formula & symmetry & case & method & remark & result \\
\hline
Cu2O & Pn-3m & P on O's site & HSE06 hybrid DFT & this charge state isn't settled & P–Cu nearest-neighbour bond length for charge +1 2.11 Å; P displacement from the ideal lattice site, charge state +1 0.18 Å \\
glassy In2O3 & - & O atom (bonded to 3 In; to 4 In without the defect; 2.95 Å from the defect) at interstitial H (charge -1; as H on metal; nearest metals In at 1.9 Å, In at 2.0 Å, In at 2.8 Å, In at 2.8 Å and In at 3.1 Å) & r2SCAN meta-GGA & such values missed their lab check; a learned potential made the glass; usually not the lowest form at this charge; includes a lasting rearrangement of the glass & NQCC C_Q for ¹⁷O 3.55 MHz; η (EFG) 0.54 \\
amorphous InGaZnO4 of low density (5.24 g/cm³) & - & O atom (bonded to 2 In, 1 Ga and 1 Zn; to 1 In, 1 Ga and 1 Zn without the defect; 2.72 Å from the defect) at an O vacancy (charge +2; the missing O was bonded to 1 In and 2 Zn; nearest metals Zn at 2.2 Å, In at 2.4 Å, Zn at 3.0 Å, Ga at 3.1 Å and Ga at 3.2 Å) & r2SCAN meta-GGA & such values missed their lab check; a learned potential made the glass & NQCC C_Q for ¹⁷O 2.99 MHz; η (EFG) 0.66 \\
monoclinic HfO2 & P21/c & F on O's site next to F on O's site, charge -1, spin 1/2, on the O site with 3 Hf at a mean 2.08 Å and the O site with 3 Hf at a mean 2.08 Å, about C1 symmetry, nucleus: F with 2 Hf at 2.16 to 2.17 Å, 1 F at 2.28 Å and 2 O at 2.44 to 2.47 Å, part of the defect, 2.96 Å from the atom with the most spin & PBEsol on HSE06 geometries & - & ∫(ρ↑ − ρ↓) dV over the atom's Voronoi cell 0.007 electrons \\